r²SCAN+rVV10 with HSE06 band edges predicts that PaAs(100) on BP(100) (remark: this method failed a lab check: a barrier's change between two metals on one substrate) has an n-type Schottky barrier of 1.18 eV and a p-type Schottky barrier of 0.772 eV. r²SCAN+rVV10 with HSE06 band edges predicts that Sn(100) on a SrHfO3(001) substrate has an n-type Schottky barrier of 1.86 eV. r²SCAN+rVV10 with HSE06 band edges gives P21/m ZrTe3(10-1) on F-43m GaN(110) (remark: this method failed a lab check: a barrier's change between two metals on one substrate) an n-type Schottky barrier of 1.24 eV and a p-type Schottky barrier of 1.76 eV. r²SCAN with HSE06 band edges predicts that an Yb3Si5 contact to InGaAs2(001) (remark: this method failed a lab check: a barrier's change between two contacts on one III–V crystal; this method failed a lab check: a barrier's change between two nitrides or other such compounds on Si or Ge) has an n-type Schottky barrier of -0.0976 eV and a p-type Schottky barrier of 0.616 eV. r²SCAN+rVV10 with HSE06 band edges predicts that TiN(001) on a tetragonal zirconia-type HfO2(101) substrate has an n-type Schottky barrier of 1.60 eV. As measured, TiN on HfO2 has a Schottky barrier for electrons of 2.6 eV (polycrystalline ALD film). r²SCAN+rVV10 with HSE06 band edges gives Nb3Ge(100) on Bi2TeO6(010) (remark: this method failed a lab check: a barrier's change between two metals on one substrate) an n-type Schottky barrier of 0.175 eV and a p-type Schottky barrier of 2.79 eV. r²SCAN+rVV10 with HSE06 band edges predicts that Y3Ge5(010) on Ge2As2Te5(0001) (remark: this method failed a lab check: a barrier's change between two metals on one substrate) has an n-type Schottky barrier of -0.0462 eV and a p-type Schottky barrier of 0.498 eV. r²SCAN+rVV10 with HSE06 band edges gives YPd3(111) on RbLuO2(0001) (remark: this method failed a lab check: a barrier's change between two metals on one substrate) an n-type Schottky barrier of 4.41 eV and a p-type Schottky barrier of 0.757 eV. r²SCAN+rVV10 with HSE06 band edges gives Ni3Si(111) on MoSe2(0001) (remark: this method failed a lab check: a barrier's change between two metals on one substrate) an n-type Schottky barrier of 0.519 eV and a p-type Schottky barrier of 0.883 eV. r²SCAN+rVV10 with HSE06 band edges predicts that Rh(001) on a baddeleyite-type HfO2(111) substrate has an n-type Schottky barrier of 2.34 eV. r²SCAN+rVV10 with HSE06 band edges gives Rh(110) on GaSb(110), fit 2 (remark: this method failed a lab check: a barrier's change between two metals on one substrate) an n-type Schottky barrier of 0.510 eV and a p-type Schottky barrier of 0.105 eV. r²SCAN+rVV10 with HSE06 band edges predicts that Ag(110) on Bi2Al4O9(100) (remark: this method failed a lab check: a barrier's change between two metals on one substrate) has an n-type Schottky barrier of 1.25 eV and a p-type Schottky barrier of 2.61 eV. r²SCAN+rVV10 with HSE06 band edges predicts that YZn(110) on SiC(110) (F-43m) (remark: this method failed a lab check: a barrier's change between two metals on one substrate) has an n-type Schottky barrier of 0.487 eV and a p-type Schottky barrier of 1.74 eV. r²SCAN+rVV10 with HSE06 band edges gives RuO2(100) on TlF(100) (remark: this method failed a lab check: a barrier's change between two metals on one substrate) an n-type Schottky barrier of 2.40 eV and a p-type Schottky barrier of 1.10 eV. r²SCAN+rVV10 with HSE06 band edges predicts that Rh(111) on a LaScO3(100) substrate has an n-type Schottky barrier of 2.81 eV. r²SCAN+rVV10 with HSE06 band edges predicts that monolayer MoSSe (Se side down) on Sn(100) (remark: this method failed a lab check: a barrier's change between two contacts, against spectra) has an n-type Schottky barrier of 0.834 eV and a p-type Schottky barrier of 1.11 eV. r²SCAN+rVV10 with HSE06 band edges gives Ag(111) on GaSe(0001) (P63/mmc) (remark: this method failed a lab check: a barrier's change between two metals on one substrate) an n-type Schottky barrier of 0.373 eV and a p-type Schottky barrier of 1.42 eV. r²SCAN+rVV10 with HSE06 band edges predicts that Im-3m Na(110) on R-3m CaCN2(01-12) (remark: this method failed a lab check: a barrier's change between two metals on one substrate) has an n-type Schottky barrier of 1.54 eV and a p-type Schottky barrier of 3.31 eV. r²SCAN+rVV10 with HSE06 band edges gives Mo(110) on a rutile-type TiO2(101) substrate an n-type Schottky barrier of 0.506 eV. r²SCAN+rVV10 with HSE06 band edges predicts that Co2Si(100) on In2O3(100) (remark: this method failed a lab check: a barrier's change between two metals on one substrate) has an n-type Schottky barrier of -0.165 eV and a p-type Schottky barrier of 2.77 eV. r²SCAN+rVV10 with HSE06 band edges gives Au(111) on InSe(0001) (P63/mmc) (remark: this method failed a lab check: a barrier's change between two metals on one substrate) an n-type Schottky barrier of -0.0428 eV and a p-type Schottky barrier of 1.16 eV. r²SCAN+rVV10 with HSE06 band edges predicts that Ti3AlN(110) on t-HfO2(100), fit 2 (remark: this method failed a lab check: a barrier's change between two metals on one substrate) has an n-type Schottky barrier of 1.64 eV and a p-type Schottky barrier of 4.66 eV. r²SCAN with HSE06 band edges gives a Ho contact to GaP(001) (remark: this method failed a lab check: a barrier's change between two contacts on one III–V crystal; this method failed a lab check: a barrier's change between two nitrides or other such compounds on Si or Ge; 4f levels left out) an n-type Schottky barrier of 0.899 eV and a p-type Schottky barrier of 1.34 eV. r²SCAN+rVV10 with HSE06 band edges predicts that Ta(110) on rhombohedral Ga2O3(01-12), fit 2 (remark: this method failed a lab check: a barrier's change between two metals on one substrate) has an n-type Schottky barrier of 0.282 eV and a p-type Schottky barrier of 4.35 eV. r²SCAN+rVV10 with HSE06 band edges predicts that hexagonal NbN(10-10) on XeF2(101) (remark: this method failed a lab check: a barrier's change between two metals on one substrate) has an n-type Schottky barrier of 1.04 eV and a p-type Schottky barrier of 2.84 eV. r²SCAN+rVV10 with HSE06 band edges predicts that the As(01-12)/monolayer phosphorene junction (remark: this method failed a lab check: a barrier's change between two contacts, against spectra) has an n-type Schottky barrier of 0.600 eV and a p-type Schottky barrier of 0.917 eV. r²SCAN+rVV10 with HSE06 band edges predicts that rock-salt NbN(100) on TeO2(101) (remark: this method failed a lab check: a barrier's change between two metals on one substrate) has an n-type Schottky barrier of 1.20 eV and a p-type Schottky barrier of 2.92 eV. r²SCAN+rVV10 with HSE06 band edges gives AuSn(10-11) on hexagonal CdSe(10-10) (remark: this method failed a lab check: a barrier's change between two metals on one substrate) an n-type Schottky barrier of 0.434 eV and a p-type Schottky barrier of 1.02 eV. r²SCAN with HSE06 band edges predicts that an Au contact to InGaAs2(110) (remark: this method failed a lab check: a barrier's change between two contacts on one III–V crystal; this method failed a lab check: a barrier's change between two nitrides or other such compounds on Si or Ge) has an n-type Schottky barrier of 0.174 eV and a p-type Schottky barrier of 0.345 eV. r²SCAN+rVV10 with HSE06 band edges predicts that Fe3C(110) on KYS2(10-14) (remark: this method failed a lab check: a barrier's change between two metals on one substrate) has an n-type Schottky barrier of 0.995 eV and a p-type Schottky barrier of 2.26 eV. r²SCAN+rVV10 with HSE06 band edges gives Pt3Sn(111) on a β-gallia-type Ga2O3(100) substrate an n-type Schottky barrier of 1.12 eV. r²SCAN+rVV10 with HSE06 band edges gives Au(111) on Ba2CaWO6(101), fit 3 (remark: this method failed a lab check: a barrier's change between two metals on one substrate) an n-type Schottky barrier of 3.48 eV and a p-type Schottky barrier of 0.762 eV.